DFT results

- Rb2LiAuH6 (space group I4/mmm), +1% uniaxial strain along [100]: TASK (remark: doubtful) electron effective mass m* 1.34 mₑ
- Ti5VAg8 (space group Cmmm, No. 65), -2.4% biaxial strain in the (001) plane: DFT (PBEsol) (remark: not the ground state) average volume per atom 15.7 A^3/atom
- SrLaF5 (space group P4/mmm, No. 123): SevenNet-0+D3(BJ) (machine-learned potential) average volume per atom 14.5 A^3/atom
- IrIn2 (space group Fddd, No. 70), -1.5% uniaxial strain along [100]: HSE06 hybrid DFT calculated VBM–CBM gap 0.00 eV